First-principles data

When a Zn atom (bonded to 4 O at 1.92 to 2.00 Å) in amorphous Ga-Zn oxide (Ga:Zn = 1:5) (defect-free, quenched sample 5) is calculated with HSE06 on r²SCAN geometries (remark: such values missed their lab check; a learned potential made the glass), the ⁶⁷Zn quadrupolar coupling constant C_Q is -12.7 MHz.

We ran ωB97M-V/SMD//B3LYP-D4 on aqueous-phase scission of the silicon–oxygen bond in Si(OSiH₃)F₂-OSiH₃ (a molecular model for SiO₂) by the HF₂⁻ ion (associative pathway, 6 additional explicit waters, etchant concentration 1 mol/L) (remark: this method missed its lab check) and found that its effective activation Gibbs energy at 25 °C (maximum rise above the lowest preceding minimum, reactants included) is 30.8 kJ mol⁻¹, its common logarithm of the transition-state theory (TST) rate per bond per second in 1 molar etchant at 25 °C is 7.4 and its base-10 logarithm of the second-order rate constant per bond in L/(mol·s) from the Eyring equation at 25 °C and infinite dilution is 7.4.

When cleavage fracture on a (111) plane decorated with Hf_Co substitutional defects in cubic CoSi₂ (No. 225) (fluorite (C1) structure, 2.05 Hf atoms/nm², i.e. 1 per 4 primitive cells of the cleavage plane, no net charge in the cell, fracture between atomic planes separated by 1.53 Å, both surfaces terminated by Si, Hf located on the relaxed fracture surface) is calculated with DFT-r2SCAN, the E_vac − EF (of the face with Hf) is 4.64 eV.

When F on O's site next to Zn on In's site in bixbyite In2O3 (Ia-3) (in its lowest form at each charge) is calculated with DFT-r2SCAN (remark: not checked against measurements), the Ω_rel at q = 0 is -2.8 Å³, the minimum dE_f/dε over defect orientations for biaxial tensile strain in the (001) plane, charge state 0 is 20 meV/%, the maximum dE_f/dε over defect orientations for biaxial tensile strain in the (001) plane, charge state 0 is 36 meV/%, the strain derivative of the defect formation energy for uniaxial stress along [110] (tensile strain positive), charge state 0, minimum over defect orientations is -2 meV/% and the maximum ∂E_form/∂ε over orientations, uniaxial tension along [110] with lateral relaxation, charge state 0 is 24 meV/%.

We ran B3LYP-D4/C-PCM with no outer waters on [Mg(C₆H₅O₂)(H₂O)₄]+ in water (octahedral, singlet, ligand bound by 1 phenolic O and 1 phenolic OH, protonated at coordinated phenolic O; ligand, in any protonation state: catecholate) and found that its O–H bond length for the most positively charged H is 0.970 angstrom, its E_ZPE is 511.9 kJ mol⁻¹ and its coordination number of Mg is 6.

We ran PBEsol on HSE06 geometries on interstitial O (charge -2; 1.8 Å into the amorphous Al2O3 from the interface; nearest its centre are O at 0.0 Å, Al at 1.8 Å and Al at 1.9 Å) in a stack of bilayer of a-Al₂O₃ on top of a-InGaZnO₄ (remark: atoms' shifts narrowly missed their lab check; one small model of the interface; includes a wider rearrangement of the stack; atoms move off their sites) and found that its defect-induced initial-state Al 2p core-level shift for one atom 1.8 Å from the defect center is -0.43 eV, its defect-induced initial-state Al 2p core-level shift for one atom 1.9 Å from the defect center is -0.14 eV, its defect-induced initial-state In 3d core-level shift for one atom 2.2 Å from the defect center is -0.04 eV, its defect-induced initial-state O 1s core-level shift for one atom 2.5 Å from the defect center is -0.55 eV, its defect-induced initial-state O 1s core-level shift for one atom 2.6 Å from the defect center is -0.73 eV and its defect-induced initial-state Al 2p core-level shift for one atom 2.7 Å from the defect center is -0.63 eV.

When the band of the symmetric Co-C stretch of CH bonded to two C and Co (one mode per cell) at the reacting site after the step CoCp(CO)2 → Co(C5H5)(CO)* + CO* on bare Ru(0001) (1.0 nm² cell) is calculated with DFT-PBEsol (remark: such values missed their lab check in r2SCAN+rVV10; the product may have lower forms), the harm. freq. is 403 1/cm.

We ran one-shot HSE06 on r²SCAN+rVV10 orbitals and geometries on a free-standing (100) film of 6 cation layers cut from β (C2/m) Ga2O3 (indexed on a 12.2 × 3.0 × 5.8 Å cell, 2×1 cell, bare, doped with 2 N for O and 1 O vacancy per 35 Å² cell, dopants in the second cation layer) (remark: not checked against measurements; the k-mesh can miss a band edge) and found that its ionization potential (IP) at the face nearest the dopants is 6.60 eV, its IP (far surface) is 7.79 eV, its electron affinity of the surface near the dopants is 3.69 eV, its electron affinity Eea of the film face away from the dopants is 4.87 eV and its calculated E_gap (counting any surface states) is 2.92 eV.

When an aluminum-on-zirconium substitution next to a hydrogen interstitial in m-ZrO₂ (charge +1, spin 1/2, about C1 symmetry, nucleus: O with 3 Zr at 2.14 to 2.23 Å, with the most spin) is calculated with PBEsol on HSE06 geometries (remark: a lower, rearranged state exists), the isotropic hyperfine interaction with the oxygen-17 nucleus is -26.0 MHz, the ¹⁷O anisotropic hfi parameter (A∥ − a)/2 is -83.8 MHz, the ¹⁷O NQCC is -7.89 MHz and the Voronoi atomic spin population ρ is 0.551 electrons.

When an ordered monolayer of the phosphonic acid C12H24F3O3P (R-PO(OH)2 → RPO3H* + ½ H2, R = 12,12,12-trifluorododecyl) on clean iridium (111) surface is calculated with BEEF-vdW on rev-vdW-DF2 geometries (remark: this kind of calculation missed its lab check), the surface density that minimises the energy per adsorbed molecule (3.14, 3.93 and 4.49 compared) is 3.14 molecules/nm².

We ran harmonic transition-state theory on RPBE//rev-vdW-DF2 on the reaction ScCp3* → ScCp2* + (Cp)* on Al/Sc-terminated Al3Sc(111) precovered with 6.9 CH3 per nm² (periodic surface cell of 2.03 square nanometres) (remark: the surface itself rearranges; the layer rearranges into a higher form than its reference, and a lower one may exist; any barrier to entering the layer is left out; only an estimate, as no saddle converged; may be too fast, as any rise to the separated fragments isn't counted) and found that its log10 of the reactive uptake coefficient at 300 °C, excluding site blocking by the layer is -21.9.

When the reaction of water with Si(OH)₃–CH₂Si(OH)₃ (model compound for SiC or SiCO) that cleaves the Si–C linkage in aqueous solution (3 additional explicit water molecules, pure water, associative mechanism) is calculated with B3LYP-D4/C-PCM (remark: this method missed its lab check), the ΔG at 25 °C from the lower to the upper of the two points defining the ωB97M-V barrier is 167.3 kJ mol⁻¹.